First-principles data

Formula, Space group, System, Method, Remark, Result
"beta-Si3N4 (0001) surface, 6.0 NH2/nm² + 6.0 NH/nm²", -, "reaction N-H* + NiCp2 → N-Ni(C5H5)* + CpH (first ligand exchange), 1.50 nm² surface cell", r²SCAN+rVV10, not checked against measurements; a second program differs on some of this step's energies, "reaction energy with both reactants and products at infinite separation 1.00 eV; energy of reaction from isolated reactants to adsorbed products, before any product desorbs 0.62 eV; desorption energy of the volatile product 0.38 eV"
cubic AlSb (aluminum antimonide), "F-43m, #216", "Sb-site O in the core of the 90° Sb-core Shockley partial, Burgers vector 1/6⟨112⟩, line along ⟨110⟩, glide plane (111), core structure: glide set, with the double-period reconstruction, one defect per 17.5 Å of line", HSE06 on r²SCAN geometries, "the same calculation in r2SCAN missed its lab check in Si; includes the potential of a charged line, which depends on the cell", "defect–dislocation binding energy at EF = EV + 0.31 eV, positive for attraction 1.55 eV; defect–dislocation binding energy at EF = EV + 1.01 eV, positive for attraction 2.40 eV"
"Hf-backed O dangling bond with its O replaced by F, near the amorphous-HfO2/monolayer-MoS2 interface", -, "within non-crystalline HfO2, 2.0 Å from interface no. 1", HISS, one site in one model; shallow levels aren't counted, energetically favoured defect charge q throughout the energy gap of single-layer MoS2 0.00 e
monoclinic ZrO2, P21/c, "Pd on Zr's site, net spin 1 μB at charge -3 and 0 μB at charge -4", HISS, it has rearranged away from the named sites; a lower electronic state was found; such values missed their lab check, "vertical optical ionization energy, electron to the conduction band, initial charge state -4 2.60 eV"
Al(CH3)2F adsorbed on Al-terminated D023-ZrAl3(110), -, -, rev-vdW-DF2, "this method missed its lab check on binding energies; some starts fell apart, so it may be short-lived", "harmonic-oscillator adsorption free energy at 10 Pa, 200 °C -0.13 eV; harmonic-oscillator adsorption free energy at 10 Pa, 300 °C 0.15 eV; harmonic-oscillator adsorption free energy at 10 Pa, 400 °C 0.43 eV"
amorphous SiO2 surface model (OH coverage = 4.1 nm⁻²), -, "band of the O-H stretch of hydrogen-bonded OH bonded to Hf and Si (one mode per cell) at the reacting site before the step O-H* + O-HfBr3* → (O)2HfBr2* + HBr (earlier: HfBr4 binds at O-H and loses Br as HBr), cell area 1.5 nm²", rev-vdW-DF2, "such values missed their lab check in r2SCAN+rVV10; one small patch, and a learned potential made the glass", wave number (harmonic) 3310 cm-1
2H-aluminum nitride, -, "substitutional W on the Al site (W_Al), charge 0, spin 3/2, about Cs symmetry, nucleus: Al with 4 N at 1.88 to 1.89 Å, 3.23 Å from the atom with the most spin", HSE, the ground state is unsure; the isotropic part lacks core polarization, ²⁷Al isotropic hyperfine coupling constant 14.4 MHz; b(²⁷Al) = (A∥ − A_iso)/2 1.09 MHz
an O vacancy near the interface of orthorhombic HfO2(100) on amorphous SiO2, -, "5.0 Å into the amorphous SiO2 from interface 1, total charge 0, reaction: Si-Si + H2O → Si-OH + H-Si", r²SCAN+rVV10 + transition-state theory with a kT/h prefactor, one path at one site in one model; may include a change elsewhere in the stack; the products have a lower arrangement; not checked against measurements, "log10(k_reverse [s⁻¹]) at 125 °C, incl. ZPE -19.0; log10(k_reverse [s⁻¹]) at 400 °C, incl. ZPE -5.7"
the reaction Ru(dmpd)2* → Ru(CH3C(CH)CHC(CH2)CH3)(dmpd)* + H* on Ru(0001) precovered with 1.3 dmpd per nm², -, "1.59 nm² cell, dmpd: 2,4-dimethylpentadienyl", rev-vdW-DF2, this method missed its lab check on clean surfaces' barriers, "forward activation barrier from the adsorbed reactant 0.30 eV; transition-state energy relative to that on the clean surface, both referenced to the gas phase 0.54 eV"
BN, F-43m, "Zn on B's site, charge +1, spin 1, about C3v symmetry, nucleus: N with 4 B at 1.56 to 1.57 Å, 2.39 Å from the atom with the most spin, mean of 6 alike", PBEsol on HSE06 geometries, -, isotropic ¹⁴N hfcc 1.25 MHz; axial part b of the ¹⁴N hyperfine interaction (A∥ = a_iso + 2b) 1.24 MHz; ¹⁴N nuclear quadrupole coupling constant 0.19 MHz; atomic spin population (Voronoi partitioning) 0.044 electrons
4H-silicon carbide, "P6_3mc, #186", "substitutional vanadium on the Si site adjacent to H at an interstitial site, most stable configuration of each charge state", r²SCAN, not checked against measurements, "V_rel (q = +1, EF = VBM) 7.4 Å³; relaxation volume in charge state +1 with the Fermi level at the conduction band minimum 7.7 Å³; slope of defect formation energy vs. (001) biaxial tensile strain, charge state +1, Fermi level at VBM -264 meV/%; strain sensitivity of the defect formation energy under [100] uniaxial tensile stress, signed minimum over orientations (q = +1, Fermi level at VBM) -110 meV/%; upper limit over orientations of the formation energy vs. tensile strain slope, uniaxial stress along [100], charge +1, Fermi energy at the valence band edge -103 meV/%"
amorphous Ga-Zn oxide (Ga:Zn = 1:1), -, "H atom (neighbours Zn at 1.73 Å (which has 3 O), Zn at 1.78 Å (4 O), Ga at 2.09 Å (4 O); nearest O at 2.53 and 2.53 Å) at an O vacancy holding one H (charge +1; as H on metal; the missing O was bonded to 1 Ga and 3 Zn; nearest metals Zn at 1.7 Å, Zn at 2.0 Å, Ga at 2.1 Å, Zn at 2.9 Å and Ga at 3.4 Å)", LAK on r²SCAN geometries, "such values missed their lab check, which had only other elements; a learned potential made the glass", ²H QCC (C_Q) 0.048 MHz; quadrupole asymmetry parameter η 0.81
amorphous In-Zn oxide (In:Zn = 1:5), -, "O atom (bonded to 4 Zn; 3.37 Å from the defect) at an O vacancy (charge 0; the missing O was bonded to 1 In and 3 Zn; nearest metals Zn at 1.7 Å, Zn at 1.7 Å, Zn at 1.7 Å, In at 2.5 Å and In at 3.4 Å)", r²SCAN, not checked against measurements; a learned potential made the glass; with the core hole its sign may differ, "initial-state ΔBE(O 1s) vs. the O mean in the defect-free film 0.33 eV; initial-state contribution to the O 1s binding energy shift, referenced to the same atom with no defect present 0.14 eV"
non-crystalline In-Ga oxide of metal composition In:Ga = 1:5, -, "O atom (bonded to 1 In and 2 Ga; 3.95 Å from the defect) at interstitial H (charge -1; as a hydroxyl; nearest metals Ga at 2.5 Å, Ga at 2.6 Å, Ga at 2.8 Å, Ga at 3.0 Å and Ga at 3.2 Å)", HSE06 on r²SCAN geometries, "such values missed their lab check; a learned potential made the glass; metals trap two of the electrons, and in HSE06 such forms are almost never as stable as charge +1; includes a lasting rearrangement of the glass", ¹⁷O QCC (C_Q) 6.07 MHz
reaction Al(Me-amd)I* → Al(Me-amd)* + I* on Al-terminated NiAl(100), -, "Me-amd: N,N'-dimethylacetamidinate", harmonic transition-state theory on rev-vdW-DF2, this method missed its lab check on barriers, "log10(kf/s⁻¹) at 200 °C 8.2; log10(kf/s⁻¹) at 300 °C 9.0; log10(kf/s⁻¹) at 400 °C 9.6; 300 °C reverse rate constant per site at unit coverages, log10(k/s⁻¹) 6.9"
a bilayer of H-MoSeTe (Se-Mo-Te from the bottom) in AbA BaB stacking, -, "sites lettered from the bottom, anions in capitals", HSE06-D3(BJ) on r²SCAN+rVV10 geometries, not checked against measurements, "Δφ (electrostatic potential in vacuum, above minus below) 1523.4 mV"
"initially bare Al(111), then modified (added F: 7.3 per nm²)", -, "recoil ejection of AlF from the surface, kick along the outward normal to the group AlF as a whole, which has 3 Al-F bonds to the surface and whose Al lies 1.58 Å below the highest atom, 0.83 nm² cell at 0 K", r²SCAN, -, "⟨d(Al-F)⟩ to the surface before the kick 1.72 Å; Al-F interatomic distance within the group, before the kick 1.63 Å; net charge of the group from Bader analysis before the impulse 1.69 e; QTAIM charge of the kicked Al atom prior to the kick 2.52 e; average QTAIM charge of the F atoms directly bonded to it before the impulse -0.92 e"
polar o-ZrO2 with 6.25% of the cations replaced by In and 1.56% of the O sites left vacant as compensation, -, "lattice-matched to the polar phase's (111) plane under 0% biaxial strain, own minimum-energy orientation, cation disorder from a single Zr30In2O63 SQS", HSE06 on r²SCAN+rVV10 geometries, not checked against measurements, relative energy with respect to the ferroelectric Pca2_1 film 0.0 meV per formula unit
otherwise chlorine-terminated Si(001)-2×1 surface, -, "reaction Si2Cl6(g) → Si2Cl5* + Cl* (dissociative adsorption) at the two atoms of one dimer (bare Si and bare Si), 2.36 nm² supercell", transition-state theory on HSE06-D3(BJ)//r²SCAN+rVV10, r2SCAN+rVV10 missed its lab check on barriers, "log10 reaction rate (s⁻¹ per free site, from the gas, 1 Torr, 400 °C) 2.0; log10 reaction rate (s⁻¹ per free site, from the gas, 1 Torr, 600 °C) 1.6; log10 reaction rate (s⁻¹ per free site, from the gas, 1 Torr, 800 °C) 1.4; log10 reaction rate (s⁻¹ per free site, from the gas, 1 Torr, 1000 °C) 1.3; log10 of the rate constant (s⁻¹) for reaction from the adsorbed state at 400 °C 8.5; log10 of the rate constant (s⁻¹) for reaction from the adsorbed state at 600 °C 9.3"
amorphous Ga-Zn oxide (Ga:Zn = 5:1), -, H on metal at interstitial H (charge -1), r²SCAN, "such values missed their lab check, which had only other elements; a learned potential made the glass; some sites include a lasting rearrangement of the glass; most sites probably have a lower form", "magnitude of the ²H NQCC C_Q, 32-site average 0.074 MHz; smallest absolute ²H quadrupole coupling constant C_Q among 32 sites 0.038 MHz; largest ²H NMR quadrupolar coupling magnitude C_Q in a set of 32 sites 0.124 MHz; SD (1σ) of abs(C_Q) for ²H over 32 sites 0.018 MHz; average of abs(C_Q) for hydrogen-2 over the 9 sites where it is bound to 1 Ga 0.076 MHz; average of abs(C_Q) for hydrogen-2 over the 9 sites where it is bound to 2 Ga 0.080 MHz"
"amorphous multicomponent oxide with In, Ga and Zn cations in a mole ratio of 4:1:1", -, "O atom (bonded to 1 In and 2 Zn; 3.32 Å from the defect) at interstitial H (charge +1; as a hydroxyl; nearest metals Ga at 2.7 Å, Ga at 2.7 Å, In at 2.8 Å, In at 2.8 Å and In at 3.0 Å)", r²SCAN, "not checked against measurements; a learned potential made the glass; without the cell's charged background, about 0.2 eV higher per unit of positive charge; with the core hole its sign may differ", "initial-state ΔBE(O 1s) vs. the O mean in the defect-free film -0.40 eV; initial-state contribution to the O 1s binding energy shift, referenced to the same atom with no defect present 0.25 eV"
5-atom W cluster on the hydroxylated α-Al2O3(0001) surface (bridging OH density 15.3 nm⁻²), -, "lowest-energy structure found, unreacted with the surface", r²SCAN+rVV10, this method missed its lab check; the intact adatom is only metastable; rests on an intact structure that is metastable against reacting with the surface, binding energy per atom relative to isolated adatoms (positive = bound) 3.65 eV
reaction Ni(tmeda)Cl2* + SiCl3* → Ni(tmeda)Cl* + SiCl4* on Ni/Si-terminated NiSi(010) (axes b < a < c), -, tmeda: tetramethylethylenediamine, harmonic transition-state theory on r²SCAN+rVV10//rev-vdW-DF2, the same calculation in rev-vdW-DF2 missed its lab check on barriers, "common logarithm of the rate constant of the forward reaction in s⁻¹ per site, at 200 °C and unit coverages -7.5; common logarithm of the rate constant of the forward reaction in s⁻¹ per site, at 300 °C and unit coverages -4.0; common logarithm of the rate constant of the forward reaction in s⁻¹ per site, at 400 °C and unit coverages -1.5; 300 °C reverse rate constant per site at unit coverages, log10(k/s⁻¹) 1.1"
non-crystalline In-Ga oxide of metal composition In:Ga = 1:2, -, "Ga atom (bonded to 4 O; to 5 O without the defect; 2.58 Å from the defect) at an O vacancy (charge +2; the missing O was bonded to 1 In and 2 Ga; nearest metals In at 2.4 Å, Ga at 2.5 Å, Ga at 2.6 Å, Ga at 2.8 Å and Ga at 3.2 Å)", r²SCAN, "such values missed their lab check; a learned potential made the glass; includes a lasting rearrangement of the glass; the sign means little, as η is near 1", ⁷¹Ga NMR quadrupolar coupling parameter C_Q -25.1 MHz; quadrupole asymmetry parameter η 0.94